Simulation summary

Crystal & Space group & Theory & Result \\
\hline
intermetallic BaPd2Zn3 & Cmcm, No. 63 & r2SCAN & intraband plasma frequency 3.48 eV; rms Fermi velocity ⟨v_F²⟩^(1/2) 4.30 ×10⁵ m/s; resistivity–mean free path product (ρλ) 19.5 ×10⁻¹⁶ Ω m²; plasma frequency along the direction where it is lowest 2.97 eV; largest principal plasma frequency 3.74 eV; figure of merit ρλ along the optimal transport axis 17.3 ×10⁻¹⁶ Ω m² \\
Y4MnGe8 (yttrium manganese germanide) & Pmm2, No. 25 & r2SCAN & number of electrons in occupied 4d states per Y atom 2.1; centre of gravity of the occupied Y 4d states with respect to the Fermi energy -2.53 eV; number of electrons in occupied 3d states per Mn atom 5.7; centre of gravity of the occupied Mn 3d states with respect to the Fermi energy -2.94 eV; number of electrons in occupied 4s states per Ge atom 1.4; centre of gravity of the occupied Ge 4s states with respect to the Fermi energy -8.43 eV \\
SmUO4 (samarium uranium oxide) & R-3m, No. 166 & r2SCAN+U shifted to the HSE06 gap & long-wavelength index of refraction 2.18; clamped-ion dielectric permittivity ε(∞) 4.76; n(589 nm) 2.25; birefringence Δn at long wavelengths 0.104; optical anisotropy Δn (589 nm) 0.109; νd 21 \\
FrMn5Se8 (francium manganese selenide) & C2/m, No. 12 & r2SCAN & DOS(EF) (with SOC) 0.50 per eV per atom \\
cubic Laves phase CaAl2 & - & r2SCAN & abs. cross section per particle volume (small sphere in water, 400–700 nm) 17 μm²/μm³; abs. cross section per particle volume (small sphere in water, 700–1350 nm) 5.4 μm²/μm³ \\
intermetallic Ba6MgCu2 & Immm, No. 71 & r2SCAN & ΔHf 0.0 eV per atom \\
Y3FeAl3Ge2 (yttrium iron aluminum germanide) & P-62m, No. 189 & r2SCAN & N(EF) 0.094 per eV per atom \\
Ni9Sn2Te (nickel tin telluride) & P4/mmm, No. 123 & r2SCAN & N(EF) 0.62 per eV per atom \\
Ag3SnF8 (silver tin fluoride) & C222, No. 21 & r2SCAN & net magnetization 0.054 T; degree of spin polarisation at the Fermi energy -95 % \\
Sc3SeBr4Cl3 & P3m1 & r2SCAN+rVV10 & centroid of the occupied Cl 3p PDOS (E_VBM = 0) -2.38 eV \\
TaMo2Te4Se2 & R3m, No. 160 & r2SCAN+rVV10 & N(EF) 0.24 per eV per atom \\
intermetallic LaCuZnGa2 & I-4m2, No. 119 & r2SCAN & Cu–Ga nearest-neighbor distance 2.51 Å; Zn–Ga nearest-neighbor distance 2.51 Å; La–Ga nearest-neighbor distance 3.29 Å \\